Q: What does r²SCAN give for V2MoPt (P4/mmm)?
A: The real part of the dielectric function at 633 nm is 6.4 and the imaginary part of the relative permittivity at 633 nm is 35.

Task: estimate the r²SCAN result for RuSrBaO4 (I4mm, no. 107).
Answer: real part of the dielectric function at 633 nm 5.6 and imaginary part of the relative permittivity at 633 nm 0.53

Q: What does r²SCAN give for ScZn3 (Cmcm)?
A: The real part of the dielectric function at 633 nm is -4.0 and the imaginary part of the relative permittivity at 633 nm is 22.

Task: estimate the r²SCAN result for ZnY2Si2 (C2/m, no. 12).
Answer: real part of the dielectric function at 633 nm 7.1 and imaginary part of the relative permittivity at 633 nm 16

Q: What does r²SCAN give for D019 Co3Mo?
A: The real part of the dielectric function at 633 nm is 3.4 and the imaginary part of the relative permittivity at 633 nm is 49.

Q: What does r²SCAN give for Pd4MgSc5 (P4/mmm, no. 123)?
A: The real part of the dielectric function at 633 nm is -6.1 and the imaginary part of the relative permittivity at 633 nm is 8.3.

Task: estimate the r²SCAN result for BaAg3Au2 (P6/mmm).
Answer: real part of the dielectric function at 633 nm -7.8 and imaginary part of the relative permittivity at 633 nm 9.7

Task: estimate the r²SCAN result for Fe6NiPt (Cmmm).
Answer: real part of the dielectric function at 633 nm -6.4 and imaginary part of the relative permittivity at 633 nm 16

Q: What does r²SCAN give for 4H hexagonal silver?
A: The real part of the dielectric function at 633 nm is -18 and the imaginary part of the relative permittivity at 633 nm is 2.3.

Q: What does r²SCAN give for PbAgDy (P63mc, no. 186)?
A: The real part of the dielectric function at 633 nm is 8.6 and the imaginary part of the relative permittivity at 633 nm is 31.

Q: What does r²SCAN give for Rh6SiB3 (P21/m, no. 11)?
A: The real part of the dielectric function at 633 nm is -2.4 and the imaginary part of the relative permittivity at 633 nm is 15.

Task: estimate the r²SCAN result for Y2AgAu (P4/mmm).
Answer: real part of the dielectric function at 633 nm -3.8 and imaginary part of the relative permittivity at 633 nm 5.8

Q: What does r²SCAN give for VDyB4 (Pbam, no. 55)?
A: The real part of the dielectric function at 633 nm is 5.7 and the imaginary part of the relative permittivity at 633 nm is 17.

Q: What does r²SCAN give for Ga4Zn3IrSr2 (P-4m2, no. 115)?
A: The real part of the dielectric function at 633 nm is -14 and the imaginary part of the relative permittivity at 633 nm is 13.

Q: What does r²SCAN give for AuZr6N4 (Cmcm)?
A: The real part of the dielectric function at 633 nm is -4.1 and the imaginary part of the relative permittivity at 633 nm is 18.

Task: estimate the r²SCAN result for CrLaGe3 (P63/mmc, no. 194).
Answer: real part of the dielectric function at 633 nm 12 and imaginary part of the relative permittivity at 633 nm 28

Task: estimate the r2SCAN+rVV10 result for NbTe3 (Cmcm, no. 63).
Answer: real part of the dielectric function at 633 nm 15 and imaginary part of the relative permittivity at 633 nm 18

Q: What does r²SCAN give for AuCu3Sr2As4 (P-4m2, no. 115)?
A: The real part of the dielectric function at 633 nm is 4.9 and the imaginary part of the relative permittivity at 633 nm is 7.6.

Q: What does r²SCAN give for Al3NiZr3Ge2 (P-62m, no. 189)?
A: The real part of the dielectric function at 633 nm is 3.5 and the imaginary part of the relative permittivity at 633 nm is 22.

Q: What does r²SCAN give for RuThH3 (Cmcm, no. 63)?
A: The real part of the dielectric function at 633 nm is 13 and the imaginary part of the relative permittivity at 633 nm is 9.7.

Task: estimate the r²SCAN result for Al5IrPa (P4/mmm, no. 123).
Answer: real part of the dielectric function at 633 nm -1.5 and imaginary part of the relative permittivity at 633 nm 24

Task: estimate the r²SCAN result for Pd16Se7 (I-43m, no. 217).
Answer: real part of the dielectric function at 633 nm -1.5 and imaginary part of the relative permittivity at 633 nm 14

Q: What does r2SCAN+rVV10 give for PtBa2P2 (C2/m, no. 12)?
A: The real part of the dielectric function at 633 nm is 4.1 and the imaginary part of the relative permittivity at 633 nm is 7.9.

Q: What does r²SCAN give for RuNiTi2 (P4/mmm, no. 123)?
A: The real part of the dielectric function at 633 nm is 9.0 and the imaginary part of the relative permittivity at 633 nm is 24.

Task: estimate the r2SCAN+rVV10 result for La6As3P2S (C2/m, no. 12).
Answer: real part of the dielectric function at 633 nm 8.6 and imaginary part of the relative permittivity at 633 nm 7.4

Q: What does r²SCAN give for BiMg15 (P-6m2, no. 187)?
A: The real part of the dielectric function at 633 nm is -31 and the imaginary part of the relative permittivity at 633 nm is 15.

Q: What does r²SCAN give for TlLi (Cmce, no. 64)?
A: The real part of the dielectric function at 633 nm is -17 and the imaginary part of the relative permittivity at 633 nm is 21.

Task: estimate the r2SCAN+rVV10 result for Bi2In6Ir (Amm2, no. 38).
Answer: real part of the dielectric function at 633 nm -13 and imaginary part of the relative permittivity at 633 nm 33

Task: estimate the r²SCAN result for Pt4LaSi (Cmcm, no. 63).
Answer: real part of the dielectric function at 633 nm 1.8 and imaginary part of the relative permittivity at 633 nm 23

Task: estimate the r²SCAN result for HfLa3 (I4/mmm, no. 139).
Answer: real part of the dielectric function at 633 nm -15 and imaginary part of the relative permittivity at 633 nm 26

Q: What does r²SCAN give for Ga4Mg2Sr3 (C2/m, no. 12)?
A: The real part of the dielectric function at 633 nm is 0.69 and the imaginary part of the relative permittivity at 633 nm is 21.

Q: What does r²SCAN give for Ga2Co2SrB (P4/mmm, no. 123)?
A: The real part of the dielectric function at 633 nm is 5.1 and the imaginary part of the relative permittivity at 633 nm is 10.